First-principles data

HSE06 on r²SCAN+rVV10 geometries gives polar orthorhombic (Pca21) HfO2 with Be on 3.12% of the cation sites and compensating vacancies on 1.56% of the O sites (stress-free, one quasi-random Hf31BeO63 cell, lowest unconstrained path found for polarization reversal in 32 formula units) a calculated energy band gap (at the transition state) of 6.01 eV.
DD-PBE0 on r²SCAN+rVV10 geometries predicts that SrTiO₃ perovskite with 2 Al on Ti sites and 1 oxygen vacancy per 8 f.u. (lowest arrangement found, stress-free, space group Amm2) (remark: not checked against measurements; its symmetry isn't settled) has a calculated energy band gap of 3.25 eV.
DFT-HSE06 predicts that 3.12 cat.% Gd + 3.12 cat.% Ga co-doped tetragonal ZrO₂ (P42/nmc) with compensating O vacancies on 1.56% of O sites (zero external stress, random alloy modelled by one Zr₃₀GdGaO₆₃ SQS) (remark: not checked against measurements; 4f levels left out) has a calculated energy band gap (counting any defect levels) of 5.68 eV.
DFT-HSE06 predicts that wurtzite AlN alloyed with Sb at 8.33% of the cation sites (zero external stress, random alloy modelled by one Al₄₄Sb₄N₄₈ SQS) (remark: this method missed its lab check) has a calculated energy band gap (counting any defect levels) of 1.90 eV.
HSE06 on r²SCAN+rVV10 geometries gives vacancy-compensated Ca-substituted B1-Al₀.₇₅Sc₀.₂₅N (dopant cation fraction 18.8%, 6.25% of N sites empty) (zero external stress, random alloy modelled by one Al₂₇Sc₁₂Ca₉N₄₅ SQS) (remark: this method missed its lab check) a calculated energy band gap (counting any defect levels) of 2.11 eV.
r²SCAN+rVV10 gives wurtzite AlN with Be on 4.17% of the cation sites and Ge on 4.17% of the cation sites (stress-free, one quasi-random Al44Be2Ge2N48 cell) (remark: the same calculation in HSE06 missed its lab check) a calculated energy band gap (counting any defect levels) of 4.47 eV.
HSE06 on r²SCAN+rVV10 geometries gives wurtzite GaN alloyed with Sc at 41.7% of cation sites, where Sc-containing and Sc-free basal cation planes alternate (unstressed, Ga₂₈Sc₂₀N₄₈ simulation cell, collective (uniform) polarization switching through a layered hexagonal intermediate structure) a calculated energy band gap (at the transition state) of 1.84 eV.
HSE06 on r²SCAN+rVV10 geometries predicts that wurtzite GaN co-doped with Zn (8.33% of cation sites) and Hf (8.33% of cation sites) (stress-free, single Ga₄₀Zn₄Hf₄N₄₈ special quasirandom structure, collective polarization reversal through the hexagonal-BN-like intermediate) has a calculated energy band gap (at the transition state) of 2.51 eV.
HSE06 on r²SCAN+rVV10 geometries predicts that Hf₀.₅Zr₀.₅O₂ in the monoclinic P21/c phase (εxx = εyy = -1% referred to the polar phase's (111) plane, this phase's own lowest-energy orientation, one SQS realization, Hf₁₆Zr₁₆O₆₄) (remark: not checked against measurements; the monoclinic phase is strongly distorted) has a calculated energy band gap of 5.97 eV.
HSE06 on r²SCAN+rVV10 geometries predicts that layered hexagonal ZnO doped with 25 cat% Ca, held flat (zero external stress, random alloy modelled by one Zn₃₆Ca₁₂O₄₈ SQS) (remark: this method missed its lab check) has a calculated energy band gap (counting any defect levels) of 3.06 eV.
HSE06 on r²SCAN+rVV10 geometries predicts that Mo-substituted orthorhombic Pca2_1 HfO₂ (Mo on 12.5% of cation sites) compensated by vacancies on 6.25% of cation sites (σ = 0, Hf₂₆Mo₄O₆₄ SQS (one configuration), lowest path found for P reversal of 32 f.u., no constraint on the path) (remark: the saddle is unconfirmed) has a calculated energy band gap (at the transition state) of 3.64 eV.
rev-vdW-DF2 with spin-orbit coupling predicts that a stack of MoS2, WS2 and WS2 (bottom to top) in AbA BcB CbC stacking (bottom-up stacking notation, uppercase anions, strained into a commensurate 1×1 cell) (remark: not checked against measurements) has a calculated energy band gap of 0.99 eV.
HSE06 on r²SCAN+rVV10 geometries gives an anatase TiO₂ supercell of 8 formula units with 1 Y and 1 P substituting for Ti (lowest-energy arrangement identified, zero stress, space group Cm (No. 8)) (remark: not checked against measurements; the anatase cell is partly reconstructed) a calculated energy band gap of 3.79 eV.
r²SCAN+rVV10 gives zb-AlN:In with In on 50% of cation sites (zero external stress, random alloy modelled by one Al₂₄In₂₄N₄₈ SQS) (remark: the same calculation in HSE06 missed its lab check) a calculated energy band gap (counting any defect levels) of 1.56 eV.
HSE06 on r²SCAN+rVV10 geometries predicts that wurtzite Al₀.₈₃Sc₀.₁₇N alloyed with In at 4.17% of the cation sites (zero external stress, random alloy modelled by one Al₃₈Sc₈In₂N₄₈ SQS) (remark: this method missed its lab check) has a calculated energy band gap (counting any defect levels) of 4.88 eV.
r²SCAN+rVV10 predicts that cation-codoped polar orthorhombic ZrO₂ containing Mg (3.12% of cation sites) and Ta (6.25% of cation sites) (zero external stress, random alloy modelled by one Zr₂₉Ta₂MgO₆₄ SQS) (remark: not checked against measurements) has a calculated energy band gap (counting any defect levels) of 4.11 eV.